| Compound | Space group | System | Method | Result |
|---|---|---|---|---|
| MgYPt2Si2 (magnesium yttrium platinum silicide) | P-3m1 | (11-20)-oriented surface, 8.4 Å film | r²SCAN+SOC | theoretical E_gap 0.00 eV |
| PbCl2F | I4/mmm | - | GLLB-SC | electron effective mass 0.33 m_0 |